interstitial Ti in amorphous Si₃N₄, q = +4, midgap Fermi level, mean over the most stable site in each supercell by PBEsol on r²SCAN geometries (remark: not checked against measurements; a learned potential made the glass; the guest binds to a flaw of the glass in some cells) => insertion energy relative to bulk Ti 2.66 eV, solution energy relative to an isolated Ti atom -3.17 eV
bare, unpassivated (001) surface of the monoclinic polymorph of HfO₂, Cl atom (bonded to Ta, and to Hf of the surface; Cl-Ta 2.41 Å, Cl-surface Hf 2.79 Å) of intact adsorbed TaCl5, adsorption density 0.95 nm⁻² by r²SCAN+rVV10 (remark: the surface is metastable, as it has a lower form; at best metastable, as a reacted form is lower) => Δz above the uppermost heavy atom of the adsorbate-free surface 1.4 Å
pristine Al(111), F atom (bonded to C; F-C 1.38 Å; one of 4 alike) of intact adsorbed hexafluorobutadiene, adsorption density 0.91 nm⁻² by PBEsol ΔSCF on r²SCAN+rVV10 geometries (remark: not checked against measurements; at best metastable, as a reacted form is lower) => ΔEB(F 1s) + Φ(adsorbate-free surface), relative to gaseous C₄F₆ F bonded to C at 1.31 Å -4.74 eV
reaction Co(tmeda)Cl2* → Co(tmeda)Cl* + Cl* on Si-terminated CoSi2(111) precovered with 5.4 CH3 per nm², 1.49 nm² cell, tmeda: tetramethylethylenediamine by harmonic transition-state theory on optB88-vdW//rev-vdW-DF2 (remark: the same calculation in rev-vdW-DF2 missed its lab check on clean surfaces' barriers; the surface itself rearranges; the barrier may be too low, as DFT didn't follow the whole path; any barrier to entering the layer is left out; may be too fast, as any rise to the separated fragments isn't counted) => base-10 logarithm of the reaction probability per incident gas molecule at 300 °C, if not blocked by the layer 0.0